Simulation summary

LDA predicts that rock salt germanium monoselenide has a polycrystalline shear modulus in the Voigt-Reuss-Hill approximation of 53.79 GPa, a polycrystalline Young's modulus (Hill) of 129.7 GPa, an elastic constant C11 of 205.8 GPa, an elastic constant C12 of 7.29 GPa, an elastic constant C44 of 34.79 GPa and a Hill-averaged Poisson ratio of 0.206.
PET-OMat-S+D3(BJ) (machine-learned potential) predicts that orthorhombic Cu2SiS3 in Imm2, no. 44 has a polycrystalline shear modulus in the Voigt-Reuss-Hill approximation of 34.60 GPa, a polycrystalline Young's modulus (Hill) of 92.19 GPa, a Hill-averaged Poisson ratio of 0.332, a longitudinal wave velocity of the polycrystalline aggregate of 5.817 km s⁻¹, a transverse elastic wave velocity in the polycrystal of 2.916 km s⁻¹ and a Debye temperature (elastic) of 378.0 K.
MACE-MPA-0 (machine-learned potential) gives tetragonal ordered GaP0.5As0.5 in P4/mmm, no. 123 a polycrystalline shear modulus in the Voigt-Reuss-Hill approximation of 42.50 GPa, a polycrystalline Young's modulus (Hill) of 109.3 GPa, an elastic constant C11 of 137.6 GPa, an elastic constant C12 of 78.38 GPa, an elastic constant C13 of 38.09 GPa and an elastic constant C33 of 183.7 GPa.
MEAM (force field) predicts that Ni8Cu in I4/mmm has a polycrystalline shear modulus in the Voigt-Reuss-Hill approximation of 88.12 GPa, a polycrystalline Young's modulus (Hill) of 227.8 GPa, an elastic constant C11 of 327.4 GPa, an elastic constant C12 of 74.04 GPa, an elastic constant C13 of 148.1 GPa and an elastic constant C33 of 251.7 GPa.
PET-OMAD-S (machine-learned potential) predicts that monoclinic Pb4SnSTe4 in Cm, no. 8 has a polycrystalline shear modulus in the Voigt-Reuss-Hill approximation of 19.97 GPa, a polycrystalline Young's modulus (Hill) of 51.86 GPa, a Hill-averaged Poisson ratio of 0.299, a longitudinal wave velocity of the polycrystalline aggregate of 2.965 km s⁻¹, a transverse elastic wave velocity in the polycrystal of 1.589 km s⁻¹ and a Debye temperature (elastic) of 167.7 K.
PET-OMAD-S (machine-learned potential) gives hexagonal LaPtPdIn in P6_3mc, no. 186 a polycrystalline shear modulus in the Voigt-Reuss-Hill approximation of 26.52 GPa, a polycrystalline Young's modulus (Hill) of 72.85 GPa, an elastic constant C11 of 142.4 GPa, an elastic constant C12 of 94.79 GPa, an elastic constant C13 of 69.12 GPa and an elastic constant C33 of 122.3 GPa.
PBEsol gives trigonal BaBePH in P3m1, no. 156 a polycrystalline shear modulus in the Voigt-Reuss-Hill approximation of 47.77 GPa, a polycrystalline Young's modulus (Hill) of 114.6 GPa, an elastic constant C11 of 132.2 GPa, an elastic constant C12 of 26.10 GPa, an elastic constant C13 of 37.05 GPa and an elastic constant C33 of 108.8 GPa.
PET-OMat-S (machine-learned potential) gives cubic V4Mn3Mo in Im-3m, no. 229 a polycrystalline shear modulus in the Voigt-Reuss-Hill approximation of 99.27 GPa, a polycrystalline Young's modulus (Hill) of 258.2 GPa, a highest Γ-point phonon frequency of the simulation cell of 333.7 cm-1, an excess enthalpy over a mechanical mixture of Pm-3m VMo and Pm-3m VMn of 44.07 meV atom⁻¹, a Hill-averaged Poisson ratio of 0.301 and a longitudinal wave velocity of the polycrystalline aggregate of 6.739 km s⁻¹.